{"formula": "FeCo6NiPd", "sg": "Cm", "xc": "SCAN+rVV10", "density of states N(E) averaged over approximately E_F ± 0.4 eV [states/eV per atom]": 0.777, "near-E_F spin polarization [%]": -65.70, "largest single-site spin moment (m_max) [μ_B]": 2.991}
{"formula": "FeSi", "sg": "Pm-3m", "case": "Mn substituting for Fe, 1 in 16", "xc": "r²SCAN", "remark": "doubtful: the average over energy may be far from the value at the Fermi level itself, and can even change the other way", "density of states N(E) averaged over approximately E_F ± 0.4 eV [states/eV per atom]": 0.140}
{"formula": "TaWS4", "sg": "P-6m2", "case": "neutral S vacancy (next to 3 Ta), 24-atom cell", "xc": "LAK", "density of states N(E) averaged over approximately E_F ± 0.4 eV [states/eV per atom]": 0.197}
{"formula": "Ti7CN6", "sg": "C2/m", "case": "neutral N vacancy (site 2 of 3), 42-atom cell", "xc": "HSEsol", "density of states N(E) averaged over approximately E_F ± 0.4 eV [states/eV per atom]": 0.311}